When silicon in an interstitial position (Si$_{i}$) in diamond (C) is calculated with r2SCAN, the nearest-neighbor Si-C distance (charge state +1) is 1.70 Å, the nearest-neighbor Si-C distance (charge state -1) is 1.63 Å and the nearest-neighbor Si-C distance (charge state -2) is 1.59 Å.